C40 VSi2 (space group P6222) by HSE06 hybrid DFT -> ΔHf -0.5 eV/atom; vs experiment: formation enthalpy -122 kJ/mol (298 K, Knudsen effusion mass spectrometry)
YZr₂N₃ (space group No. 139) by MS0 -> ΔHf -1.8 eV/atom
Al₇P₂As₃Sb₂ (space group No. 160) by r2SCAN meta-GGA -> ΔHf -0.5 eV/atom
YNb₂Al₄ (space group No. 139) by r2SCAN meta-GGA -> ΔHf -0.5 eV/atom
Ca8CdPd3 (space group P422) by HSE06 hybrid DFT -> ΔHf -0.5 eV/atom
MgWSe₄ (space group No. 15) by vdW-DF-cx -> ΔHf -0.5 eV/atom
SrHfNiAs2 (space group I-4m2) by r2SCAN meta-GGA -> ΔHf -1.0 eV/atom
Sr₂SeTe (space group No. 160) by PET-OMAD-S (machine-learned potential) -> ΔHf -1.8 eV/atom
MgYPd4 (space group F-43m) by PET-OMat-S (machine-learned potential) -> ΔHf -0.7 eV/atom
Y₂CrN₃ (space group No. 12) by r2SCAN meta-GGA -> ΔHf -1.4 eV/atom
beryllium selenate (space group No. 82) by DFT (PBEsol) -> ΔHf -1.4 eV/atom; vs experiment: BeSeO4 (phase not stated): formation enthalpy -890.36 kJ/mol (298.15 K)
Ge₄C (space group No. 160) by DFT (PBEsol) -> ΔHf 0.5 eV/atom
MgHgTe₂ (space group No. 122) by PET-OMat-S (machine-learned potential) -> ΔHf -0.5 eV/atom
YInN2 (space group I41/amd) by PET-OMAD-S (machine-learned potential) -> ΔHf -0.9 eV/atom
Zn₃ScAlS₆ (space group No. 160) by GAM (remark: doubtful: it includes the strain energy of another functional's geometry) -> ΔHf -0.7 eV/atom
Fr₂MoOI₅ (space group No. 107) by HSE06 hybrid DFT (remark: not the ground state) -> ΔHf -1.2 eV/atom